DFT results

| Formula | Space group | Case | Functional | Remark | Result |
|---|---|---|---|---|---|
| ZnSnO3 | Pnma | - | rigid-ion Morse (force field) | - | energy relative to the R32 structure -7.01 meV/atom |
| zinc-blende BN | - | +2% (001) biaxial strain, out-of-plane dimension fixed | r2SCAN | - | energy relative to the unstrained cell 13.60 meV/atom; mean in-plane stress, positive in tension 18.39 GPa |
| Mg5In | P-62m | -0.75% uniaxial strain along [0001] | PBE | - | mean transverse strain 0.239 % |
| ordered Hf0.5Zr0.5TiMoN3 | #6 | biaxially strained by -1% in the (001) plane | PET-OMAD-S (machine-learned potential) | - | volume 10.2 Å³ per atom |
| As | - | 2D sheet | PBEsol | - | ionization potential 4.03 eV |
| MoAl | Cmmm | - | PBEsol | without LO-TO splitting | highest zone-center phonon frequency 364 cm⁻¹ |
| HfSi2O6 | #21 | 3 GPa | r2SCAN+D3(BJ)-ATM | - | volume 16.3 Å³ per atom |
| MoZrN2 | #187 | - | PBE | doubtful: it includes the strain energy of another functional's geometry | formation energy -0.89 eV per atom |
| HfSSe | #156 | - | PBEsol | - | calculated smallest direct gap 1.566 eV |
| AlB5P6 | #8 | under uniaxial strain of +0.8% in the [100] direction | PBE | - | longest distance from P to its first shell of neighbours 2.259 Å; mean transverse strain -0.124 % |
| La2F3Br3 | #174 | - | PBEsol | - | elastic constant C33 104.2 GPa; elastic constant C44 6.72 GPa |
| Cu2WS2Se2 | Fmm2 | -0.8% uniaxial strain along [010] | PBE+D3(BJ) | - | longest distance from Se to its first shell of neighbours 2.428 Å; mean transverse strain 0.246 % |
| Sn3TaSe8 | - | 2D sheet, in-plane ε_xx = ε_yy = +2% | r2SCAN | - | mean distance to the nearest neighbour 2.662 Å; height between the outermost atoms 3.082 Å; shortest distance from Sn to its first shell of neighbours 2.711 Å; longest distance from Sn to its first shell of neighbours 2.776 Å |
| ordered GaP0.5As0.5 | #25 | - | PBE | doubtful: it includes the strain energy of another functional's geometry | energy relative to the Pm order with 56% unlike pairs 2.039 meV/atom |
| GaTlZnO4 | #160 | 4.5 GPa | WC | - | mean electron effective mass 0.14 electron masses |
| VNb3C3Si | #156 | - | PBEsol | - | density of states within about 0.4 eV of the Fermi level 0.491 states/eV per atom |
| CdSnO3 | R3m | - | LDA | doubtful: it includes the strain energy of another functional's geometry | formation energy -1.57 eV per atom |
| C14 Mn2Zr | - | non-spin-polarized | PBEsol | - | density of states within about 0.4 eV of the Fermi level 1.365 states/eV per atom; energy relative to the ferromagnetic start 2.86 meV per Mn atom |
| ZrAl2PbO6 | #123 | - | PBEsol | - | formation energy -2.56 eV per atom |
| PtTiZr2Si4 | #6 | - | LDA | doubtful: the average over energy may be far from the value at the Fermi level itself, and can even change the other way | density of states within about 0.2 eV of the Fermi level 0.469 states/eV per atom |
| VBiSe4 | #187 | biaxially strained by +1.5% in the (0001) plane | PBE+D3(BJ) | - | volume 23.3 Å³ per atom |
| YGe2NbO8 | #82 | - | HSE06@PBE | - | calculated band gap 4.91 eV |
| Co2SrP2 | #139 | - | PBE | doubtful: it includes the strain energy of another functional's geometry | formation energy -0.82 eV per atom |
| ordered K2LiAs0.5P0.5 | #38 | biaxially strained by +1.5% in the (001) plane | HSE06@PBE | - | calculated smallest direct gap 1.563 eV |